First-principles data

Within PBE0-D3(BJ) on r2SCAN+rVV10 geometries, the reaction Hf-O + HBr → Hf-Br + H-O of one molecule with one Hf-O bond in amorphous-phase HfSiO4 (one bond chosen as representative, 2.17 Å long, coordination 6 O at the attacked Hf and 3 Hf at the leaving O, angles to the bond at that O 104° and 121°) (remark: a learned potential made the glass) is found to have a calculated E_g(Γ) before the molecule arrives of 6.57 eV. Within PBE0-D3(BJ) on r2SCAN+rVV10 geometries, the reaction Zn-O + HF → Zn-F + H-O of one molecule with one Zn-O bond in amorphous-phase Zn2SiO4 (one scissile bond of 2.01 Å picked for a low-energy TS, attacked Zn centre bearing 4 O, departing O bearing 1 Si and 3 Zn at 106°, 112° and 113° to the scissile bond) (remark: a learned potential made the glass) is found to have a calculated E_g(Γ) before the molecule arrives of 4.84 eV. Within PBE0-D3(BJ) on r2SCAN+rVV10 geometries, the reaction Hf-O + H2 → Hf-H + H-O of one molecule with one Hf-O bond in amorphous-phase HfAl2O5 (one typical site: 2.11 Å bond, attacked Hf with 7 O neighbors, leaving O with 2 Al and 1 Hf neighbors, angles to the bond 100° and 101°) (remark: a learned potential made the glass) is found to have a calculated E_g(Γ) before the molecule arrives of 6.57 eV and a calculated HOMO–LUMO gap of the reactant-complex cell at Γ of 6.38 eV. The reaction Ta-N + NH3 → Ta-NH2 + H-N of one molecule with one Ta-N bond in amorphous Ta3N5 (at one 2.2 Å bond picked for a low transition state and for a low product, with the attacked Ta bonded to 6 N, and the leaving N to 3 Ta at angles of 94° and 172° to the bond) was studied in PBE0-D3(BJ) on r2SCAN+rVV10 geometries (remark: a learned potential made the glass; the attacked bond doesn't fully break), where its calculated E_g(Γ) at the transition state equals 3.01 eV and its calculated Γ–Γ gap of the periodic cell in the product configuration equals 3.02 eV. The reaction Si-C + CH3OH → Si-OCH3 + H-C of one molecule with one Si-C bond in amorphous Si40O40N18C10H14 cell representing SiOCN with 11 at.% H (attack on one representative Si center with 2 O, 1 N and 1 C neighbors, breaking its 1.86 Å bond to C with 2 H and 2 Si neighbors at 109°, 110° and 112° to that bond) was studied in PBE0-D3(BJ) on r2SCAN+rVV10 geometries (remark: the glass is a bond-switching model), where its calculated E_g(Γ) before the molecule arrives equals 6.46 eV, its calculated HOMO–LUMO gap of the reactant-complex cell at Γ equals 6.43 eV, its calculated E_g(Γ) at the transition state equals 6.25 eV and its calculated Γ–Γ gap of the periodic cell in the product configuration equals 6.37 eV. Within PBE0-D3(BJ) on r2SCAN+rVV10 geometries, the reaction Si-O + HCl → Si-Cl + H-O of one molecule with one Si-O bond in borophosphosilicate glass (Si28B6P4O75, B:P:Si = 3:2:14) (one representative site, d(Si–O) = 1.6 Å, ∠Si–O–Si = 138°, attacked Si bound to 4 O, leaving O to 2 Si) (remark: the glass is a bond-switching model) is found to have a calculated E_g(Γ) before the molecule arrives of 7.63 eV and a calculated HOMO–LUMO gap of the reactant-complex cell at Γ of 7.63 eV. The reaction Ge-O + NH3 → Ge-NH2 + H-O of one molecule with one Ge-O bond in amorphous GeO2 (at one 1.75 Å bond picked for a low transition state, with the attacked Ge bonded to 4 O, and the leaving O to 2 Ge at an angle of 160° to the bond) was studied in r2SCAN+rVV10 (remark: a learned potential made the glass), where its calculated E_g(Γ) before the molecule arrives equals 3.80 eV and its calculated HOMO–LUMO gap of the reactant-complex cell at Γ equals 3.55 eV. Within PBE0-D3(BJ) on r2SCAN+rVV10 geometries, the reaction Si-O + NH3 → Si-NH2 + H-O of one molecule with one Si-O bond in amorphous-phase Hf2Si2O5N2 (one low-TS site: 1.61 Å Si–O bond, target Si with 3 O and 1 N nearest neighbours, departing O with 1 Si and 1 Hf nearest neighbours at an angle of 166° to the bond) (remark: a learned potential made the glass; the highest of 2 saddles; the attacked bond doesn't fully break; a higher saddle may lie on the way) is found to have a calculated E_g(Γ) at the transition state of 4.87 eV.